Calculated properties

At the LC-ωPBE-D3(BJ)/SMD//B3LYP-D4 level, the aqueous cleavage of the Si-As bond of Si(OH)3-AsH2 (a cluster model of arsenic-doped silicon) by HF2⁻ (3 additional explicit H₂O, etchant at 1 mol L⁻¹, associative reaction path) (remark: this method missed its lab check) shows a Gibbs energy of the reactant complex relative to the separated reactants (25 °C) of 14.1 kJ/mol, a Gibbs energy of the first transition state relative to the separated reactants (Si-F forms, 25 °C) of 62.6 kJ/mol, a Gibbs energy of the first intermediate relative to the separated reactants (adduct, 25 °C) of 38.0 kJ/mol, a Gibbs energy of the second intermediate relative to the separated reactants (with the bond broken and a new group on the center, 25 °C) of 25.1 kJ/mol and a Gibbs energy of the product complex relative to the separated reactants (25 °C) of -73.2 kJ/mol.
At the transition-state theory on r2SCAN+rVV10 (no better than guessing on published processes) level, the initial uptake of AsH3 with no inhibitor on clean p(2×2)-reconstructed Si(100) surface with asymmetric dimers compared with amorphous SiO₂ bearing 4.1 OH groups per nm² (precursor gas at 10 Pa) (remark: this method missed its lab check on sticking probabilities; first steps on ideal surfaces, not a film's selectivity; one patch of a glass that a learned potential made; the limits are for a further step that takes 1 s or no time; the slab has a lower form; this approach missed its lab check on selectivity) shows a lower limit of log10 of the uptake rate on bare Si over that on SiO2 (400 °C) of 16.6, a lower limit of log10 of the uptake rate on bare Si over that on SiO2 (500 °C) of 13.9, a lower limit of log10 of the uptake rate on bare Si over that on SiO2 (600 °C) of 10.8, a upper limit of log10 of the uptake rate on bare Si over that on SiO2 (400 °C) of 20.5, a upper limit of log10 of the uptake rate on bare Si over that on SiO2 (500 °C) of 17.3 and a upper limit of log10 of the uptake rate on bare Si over that on SiO2 (600 °C) of 16.3.
According to LAK, La substituting for Hf in amorphous HfO₂ sandwiched between Ru(0001) electrodes (site coordinated to 5 O and 3 Ru, 2.6 Å from the electrode's surface plane at interface 1, 10.5×10¹³ cm⁻²) (remark: one site in one model) has a number of Bader electrons that the electrode gains from the defect of -0.38 and a Bader charge of the La atom of 2.04 e.
At the HSE06 ΔSCF on r2SCAN geometries level, a Ga atom (neighbours O at 1.81, 1.83, 1.84 and 1.90 Å; nearest metal Zn at 3.05 Å) in amorphous In-Ga-Zn oxide (In:Ga:Zn = 4:2:3) (defect-free, quenched sample 1) (remark: not checked against measurements; a learned potential made the glass) shows a core-level Ga 2p binding-energy shift (relative to its element's mean in the defect-free film) of -0.33 eV.
At the r2SCAN on rescaled PBEsol geometries level, a freestanding 1.01-nm-diameter nanowire oriented along the [100] direction of platinum in No. 225 (21 atoms per period) (remark: this method missed its lab check on elements' work functions) shows a work function of 5.29 eV.
At the optB88-vdW//rev-vdW-DF2 level, the reaction Al(N(CH3)2)2* + CuCl* → Al(N(CH3)2)2Cl* + Cu* on Al-terminated θ-CuAl2(001) (remark: the same calculation in rev-vdW-DF2 missed its lab check; the barrier may be too low, as DFT didn't follow the whole path) shows an activation barrier from the separately adsorbed reactants of 0.62 eV.
At the transition-state theory on rev-vdW-DF2//r2SCAN+rVV10 level, bis(cyclopentadienyl)ruthenium adsorbed on a full inhibitor layer of 3-hexyne (bound by hexyne → C6H9* + ½ H2; 3.2 per nm²) on bare Ru(0001) (1.57 nm² cell, gas at 10 Pa) (remark: not checked against measurements; with estimated vibrations) shows a log10 of the equilibrium fractional coverage by the intact molecule, ignoring reactions (250 °C) of -7.7.
At the RPBE at r2SCAN's lattice level, interstitial H neighboring a Ca-for-Ga substitution in wurtzite gallium(III) nitride (charge 0, Cs symmetry, local vibrational mode: the 2nd highest of 4, a bend or wag of H across its bond to N) shows a harmonic wavenumber of 1056 cm-1.